According to HSE06, Mn5Si2O10 (P21/c) has a calculated minimum direct band gap of 2.86 eV. At the r²SCAN level, orthorhombic SmZn<sub>3</sub> (Pnma) shows a worst-axis ρ<sub>0λ</sub> of 21.4 ×10⁻¹⁶ Ω m².